First-principles data

With r2SCAN, we obtain for CuAgAu (#11) a calculated band gap with spin-orbit coupling of 0.00 eV.

Calculations on MgNi4Rh (#216) with r2SCAN yield a site moments (Mg) of -0.03 μB, a site moments (Ni) of 0.70 μB and a site moments (Rh) of 0.71 μB.

With r2SCAN, we obtain for Pd8Al2Sn (#12) a colour CIELAB (L*) of 81, a colour CIELAB (a*) of 0.00, a colour CIELAB (b*) of 6 and a colour CIELAB (C*) of 6.

Calculations on Y2NiIr2 (#15) with r2SCAN yield a mean Bader basin volume (Y) of 15.0 Å³, a mean Bader basin volume (Ni) of 16.8 Å³ and a mean Bader basin volume (Ir) of 24.5 Å³.

With r2SCAN, we obtain for K2LiFeH6 (#164) a formation energy of -0.28 eV/atom.

Calculations on Sc(HCO2)3 (R-3c) with r2SCAN+rVV10 yield a shear modulus of 11.0 GPa, a Young's modulus of 28.8 GPa, a Poisson ratio of 0.31, a density of 2.14 g/cm³, a hydrostatic bulk modulus of 20.6 GPa and a universal anisotropy index of 4.6.

With r2SCAN+rVV10, we obtain for C14H11ClN2O (#2) a hole mass (at 13° from the normal to the ab plane) of 5.9 m_e, a hole mass (at 10° from the normal to the bc plane) of 24 m_e and a hole mass (at 11° from b) of 42 m_e.

Calculations on Sr6MnIn(BO3)6 (#2) with r2SCAN+U yield an effective density of valence states at 300 K of 4.3e+20 per cm³, a distance to the next valence band of its spin of 0.85 eV and a distance to the valence top of the other spin of 0.85 eV.